First-principles data

DFT (r2SCAN) run on Mo3O3N (No. 176) finished: elastic shear modulus = 97 GPa, Young's modulus = 247 GPa
Boltzmann equation in r²SCAN+rVV10 run on orthorhombic SiAs2 (Pbam) finished: wave-like tunneling fraction of the lattice thermal conductivity at 300 K from the Boltzmann transport equation with r2SCAN = 0.00 %, lattice thermal conductivity anisotropy ratio κ_max/κ_min at 300 K (BTE, r2SCAN) = 24.25, lattice thermal conductivity along the least conductive direction at 300 K (BTE, r2SCAN) = 1.76 W m⁻¹ K⁻¹, mean relative phonon linewidth at 300 K (BTE, r2SCAN) = 0.40 %, average κL at 300 K (BTE, r2SCAN) = 16.66 W m⁻¹ K⁻¹
isotropic Eliashberg theory in r²SCAN run on NiGe2 (Fm-3m), spin-orbit: if heavy finished: superconducting Tc within the isotropic approximation to Eliashberg theory = 0.2 K
DFT (r2SCAN) run on LuLa3BaSi3O13 (No. 173), (10-11) face finished: surface formation energy = 1.21 J/m²
DFT (r2SCAN) run on LiF (P63/mmc), (0001) surface finished: surface formation energy = 0.36 J/m²; vs experiment: LiF (Fm-3m): surface energy 0.34 J/m² (experimental)
DFT (r2SCAN) run on Sn6InZnCo12MnZr7 (No. 160) finished: mass density = 8.26 g/cm3, ΔE vs. competing phases = 85 meV per atom, cohesive energy per atom = 4.71 eV atom⁻¹, N(EF) = 0.32 per eV per atom
DFT (r2SCAN) run on Zr2CO (No. 166) finished: average volume per atom = 12.7 Å^3/atom
r²SCAN+rVV10 run on AgNb3 (No. 123), (001) face finished: surface formation energy = 1.90 J/m²
DFT (r2SCAN) run on Au5Sc6 (No. 71), (011) face finished: work function φ = 3.24 eV
DFT (r2SCAN) run on Hf4B2N3 (P-3m1) finished: average volume per atom = 11.1 Å^3/atom
HSE06+D3 run on Sb4O2TeSeS2 (No. 8) finished: calculated bandgap energy = 1.22 eV
Boltzmann equation in PET-MAD, on a structure that the potential relaxed and DFT didn't, with Bi's mass set to 75 run on CuBiO2 (No. 11), temperature: 300, mass of: Bi, mass: 75.0 finished: average lattice thermal conductivity at 300 K from the Boltzmann transport equation (machine-learned potential, mass of one element changed) = 5.08 W m⁻¹ K⁻¹, phonon thermal conductivity κph in the best heat-conducting direction at 300 K with the mass of one atomic species altered (Boltzmann transport, machine learning interatomic potential) = 6.29 W m⁻¹ K⁻¹, smallest eigenvalue of κ_lat (MLIP, phonon BTE, T = 300 K, one element's mass altered) = 3.25 W m⁻¹ K⁻¹, ratio of maximum to minimum directional lattice thermal conductivity at 300 K from the Boltzmann transport equation with a machine learning potential and a modified atomic mass for one element = 1.93, directionally averaged lattice thermal conductivity of the isotopically pure crystal at 300 K from the Boltzmann transport equation using a machine-learned interatomic potential, with a modified mass for one element = 5.10 W m⁻¹ K⁻¹, phonon ⟨Γ/ω⟩ at 300 K (MLIP, BTE, modified mass for one element) = 3.81 %
DFT (r2SCAN) run on LaFe6Ni2TlSb24 (R-3), temperature: 300 finished: largest principal value of the r2SCAN BTE lattice thermal conductivity tensor at 300 K = 2.55 W m⁻¹ K⁻¹, average lattice thermal conductivity κL at 300 K without isotope scattering (Boltzmann transport equation, r2SCAN) = 2.35 W m⁻¹ K⁻¹, four-phonon (4ph) share of scattering among the phonons responsible for heat transport at 300 K from the Peierls–Boltzmann equation in r2SCAN = 11.0 %, phonon mean free path at 50% cumulative lattice thermal conductivity at 300 K (BTE, r2SCAN) = 29.6 nm, lattice thermal conductivity κa at 300 K from r2SCAN BTE calculations = 2.23 W m⁻¹ K⁻¹, phonon thermal conductivity along b at 300 K from r²SCAN Boltzmann transport calculations = 2.23 W m⁻¹ K⁻¹
DFT (r2SCAN) run on ScZrN (P-6m2) finished: E_form = -1.38 eV atom⁻¹
DFT (r2SCAN) run on TaHf3N4 (No. 221) finished: square root of the Fermi-surface average of v_F² = 10.38 10⁵ m/s, a-axis plasma frequency = 9.08 eV, plasma frequency along the b axis = 9.08 eV, intraband plasma frequency for c-axis polarisation = 9.08 eV
DFT (r2SCAN) run on NaSbO3 (No. 63) finished: calculated Eg (direct) = 2.72 eV; vs experiment: NaSbO3 (ilmenite, R-3): band gap 3.6 eV